Computed values

Within r²SCAN, Fe₂MnGa in P4/mmm is found to have a maximum local moment m_max of 3.16 μB, a net magnetization of 1.88 T, an absolute spin polarisation at the Fermi level of 69 % and an energy of the lowest non-ferromagnetic order relative to the ferromagnetic state of 28 meV per magnetic atom.
Within HSEsol, CaMgMn₂O₄ in Pmn2₁ is found to have a maximum local moment m_max of 3.96 μB, a net magnetization of 0.00 T and an energy of the lowest non-ferromagnetic order relative to the ferromagnetic state of -96 meV per magnetic atom.
ZnCo3Te4 in P-43m was studied in r²SCAN, where its maximum local moment m_max equals 2.30 μB, its net magnetization equals 0.00 T and its energy of the lowest non-ferromagnetic order relative to the ferromagnetic state equals -164 meV per magnetic atom.
LuCo₂Al₃ in P6/mmm was studied in r²SCAN, where its maximum local moment m_max equals 1.01 μB, its net magnetization equals 0.00 T, its absolute spin polarisation at the Fermi level equals 0.00 % and its energy of the lowest non-ferromagnetic order relative to the ferromagnetic state equals -24 meV per magnetic atom.
Within r²SCAN, Mn₅Fe₄As₂Se₅ in C2/m (remark: the magnetic order is undecided) is found to have a maximum local moment m_max of 4.37 μB, a net magnetization of 0.00 T, an absolute spin polarisation at the Fermi level of 0.00 % and an energy of the lowest non-ferromagnetic order relative to the ferromagnetic state of -41 meV per magnetic atom.
Within r²SCAN, YZrFe4 in F-43m is found to have a maximum local moment m_max of 2.56 μB, a net magnetization of 0.86 T and an absolute spin polarisation at the Fermi level of 16 %.
Within r²SCAN, Sc₂RuN in I4mm (remark: the magnetic order is undecided) is found to have a maximum local moment m_max of 0.17 μB, a net magnetization of 0.04 T, an absolute spin polarisation at the Fermi level of 32 % and an energy of the lowest non-ferromagnetic order relative to the ferromagnetic state of 0.0 meV per magnetic atom.
MnAg₃ in P4/mmm was studied in r²SCAN, where its maximum local moment m_max equals 4.26 μB, its net magnetization equals 0.00 T, its absolute spin polarisation at the Fermi level equals 0.00 % and its energy of the lowest non-ferromagnetic order relative to the ferromagnetic state equals -76 meV per magnetic atom.
Within r2SCAN+U, Mg₄VO₅ in C2/m is found to have a maximum local moment m_max of 2.20 μB, a net magnetization of 0.00 T and an energy of the lowest non-ferromagnetic order relative to the ferromagnetic state of -142 meV per magnetic atom.
Li₆SbTe₂ in P-3m1 was studied in r2SCAN+D4, where its maximum local moment m_max equals 0.10 μB, its net magnetization equals 0.01 T and its absolute spin polarisation at the Fermi level equals 16 %.
GaSn₂VO₆ in R3 was studied in r²SCAN (remark: the magnetic order is undecided), where its maximum local moment m_max equals 1.54 μB, its net magnetization equals 0.20 T and its energy of the lowest non-ferromagnetic order relative to the ferromagnetic state equals 0.0 meV per magnetic atom.
Within r2SCAN+rVV10, LaMnTe₄ in P4/nmm is found to have a maximum local moment m_max of 4.22 μB, a net magnetization of 0.00 T, an absolute spin polarisation at the Fermi level of 0.00 % and an energy of the lowest non-ferromagnetic order relative to the ferromagnetic state of -357.8 meV per magnetic atom.
Sc₆CrS₈ in I4/mmm was studied in r2SCAN+rVV10 (remark: the magnetic order is undecided), where its maximum local moment m_max equals 3.34 μB, its net magnetization equals 0.16 T, its absolute spin polarisation at the Fermi level equals 1 % and its energy of the lowest non-ferromagnetic order relative to the ferromagnetic state equals -1 meV per magnetic atom.
RaTcO₃ in R-3m was studied in r²SCAN, where its maximum local moment m_max equals 1.42 μB and its net magnetization equals 0.00 T.
2H-tantalum diselenide in P6₃/mmc was studied in r²SCAN, where its maximum local moment m_max equals 0.41 μB, its net magnetization equals 0.00 T and its energy of the lowest non-ferromagnetic order relative to the ferromagnetic state equals -25.8 meV per magnetic atom.
Ho₆ReO₁₂ in R-3 was studied in r²SCAN (remark: 4f moments left out; the magnetic order is undecided), where its maximum local moment m_max equals 0.46 μB, its net magnetization equals 0.05 T and its energy of the lowest non-ferromagnetic order relative to the ferromagnetic state equals 0.0 meV per magnetic atom.